{"formula": "CoPt7", "sg": "No. 139", "xc": "MACE-MPA-0 (machine-learned potential)", "lowest optical-branch frequency at the BZ center (negative for an imaginary mode) [cm^-1]": 76.35}